DFT results

GaB3N3As in Cm by PBE+D3(BJ) -> calculated minimum direct energy gap 0.430 eV
Zn2SnGeO6 in R3 by HSE06@PBE -> calculated minimum direct energy gap 2.872 eV